Simulation summary

Task: estimate the r²SCAN+rVV10 with dielectric-dependent hybrid r²SCAN band edges result for the zinc-blende BeTe(110)/tetragonal CuAlSe₂(110) heterointerface, coincidence cell 3 (remark: this method missed its lab check).
Answer: valence offset (film less substrate) 0.53 eV and conduction offset (film less substrate) 0.70 eV